At the PBE+D3 level, K3SbS4 (potassium tetrathioantimonate) (space group Cmc21, #36) shows a highest phonon at Γ with LO-TO splitting of 374 cm⁻¹.

At the r²SCANh level, Ba3V2O8 (space group R-3m) shows a highest phonon at Γ with LO-TO splitting of 953 cm⁻¹.

Experimentally, CuI (F-43m) has a zone-centre LO phonon of 151 cm⁻¹ (zincblende, 40 K). According to PBE+D3, gamma-CuI (space group F-43m) has a highest phonon at Γ with LO-TO splitting of 155 cm⁻¹ and a LO phonon at Γ of 155 cm⁻¹.

Experimentally, NaF (Fm-3m) has a zone-centre LO phonon of 422 cm⁻¹ (single crystal). According to HSE06 hybrid DFT, rock-salt NaF (space group Fm-3m) has a highest phonon at Γ with LO-TO splitting of 410 cm⁻¹ and a LO phonon at Γ of 410 cm⁻¹.